Calculated properties

Meep, on r2SCAN+rVV10 with the gap of G₀W₀@r2SCAN gives chalcopyrite LiInTe2 [I-42d] (gap: G0W0, wavelength: 248, period: 100, width: 30, height: 150) a WGP ER (λ = 248 nm) of 45.0 dB and a transmittance of the wire-grid polariser at a wavelength of 248 nm of 42 %. Meep, on r2SCAN predicts that Al3Ta5 [P-4m2] has a WGP ER (λ = 248 nm) of 29.9 dB and a transmittance of the wire-grid polariser at a wavelength of 248 nm of 47 %. Meep, on r2SCAN predicts that CdAg2GeO4 [I-4] has a WGP ER (λ = 248 nm) of 12.5 dB and a transmittance of the wire-grid polariser at a wavelength of 248 nm of 60 %. Meep, on PBEsol predicts that SrLa7Ni4Se8S8 [Cm] (gap: HSE06, wavelength: 248, period: 100, width: 30, height: 150) has a WGP ER (λ = 248 nm) of 38.4 dB and a transmittance of the wire-grid polariser at a wavelength of 248 nm of 43 %. Meep, on PBEsol gives Pd3Hf4Se [Im-3m] (gap: HSE06, wavelength: 248, period: 100, width: 30, height: 150) a WGP ER (λ = 248 nm) of 33.2 dB and a transmittance of the wire-grid polariser at a wavelength of 248 nm of 47 %. Meep, on r2SCAN gives InCa3O [Pm-3m] a WGP ER (λ = 248 nm) of 14.8 dB and a transmittance of the wire-grid polariser at a wavelength of 248 nm of 39 %. Meep, on r2SCAN with the gap of HSE06 gives GaBa3LiP2H2S [Pmm2] a WGP ER (λ = 248 nm) of 40.7 dB and a transmittance of the wire-grid polariser at a wavelength of 248 nm of 43 %. Meep, on r2SCAN+D4 gives W3B2C [Cmcm] a WGP ER (λ = 248 nm) of 35.6 dB and a transmittance of the wire-grid polariser at a wavelength of 248 nm of 46 %. Meep, on r2SCAN+rVV10 with the gap of HSE06 predicts that Bi4Te3S3 [R3m] has a WGP ER (λ = 248 nm) of 20.2 dB and a transmittance of the wire-grid polariser at a wavelength of 248 nm of 54 %. Meep, on r2SCAN predicts that ordered Ta0.5Nb0.5O [R-3m] has a WGP ER (λ = 248 nm) of 19.5 dB and a transmittance of the wire-grid polariser at a wavelength of 248 nm of 45 %. Meep, on r2SCAN+D4 predicts that Ta2C [R-3m] has a WGP ER (λ = 248 nm) of 38.7 dB and a transmittance of the wire-grid polariser at a wavelength of 248 nm of 42 %. Meep, on r2SCAN+rVV10 with the gap of HSE06 predicts that SnBeLi2Te4 [I-42m] has a WGP ER (λ = 248 nm) of 40.8 dB and a transmittance of the wire-grid polariser at a wavelength of 248 nm of 41 %. Meep, on r2SCAN with the gap of HSE06 predicts that Zn2SiTe4 [I-4] has a WGP ER (λ = 248 nm) of 38.1 dB and a transmittance of the wire-grid polariser at a wavelength of 248 nm of 43 %. Meep, on r2SCAN+D4 predicts that Ta5C4S2 [R-3m] has a WGP ER (λ = 248 nm) of 41.3 dB and a transmittance of the wire-grid polariser at a wavelength of 248 nm of 42 %. Meep, on r2SCAN+D4 gives Al4Zr2C5 [R-3m] a WGP ER (λ = 248 nm) of 44.5 dB and a transmittance of the wire-grid polariser at a wavelength of 248 nm of 41 %. Meep, on r2SCAN with the gap of HSE06 predicts that 2H-LiNbS2 [P63/mmc] has a WGP ER (λ = 248 nm) of 44.2 dB and a transmittance of the wire-grid polariser at a wavelength of 248 nm of 30 %.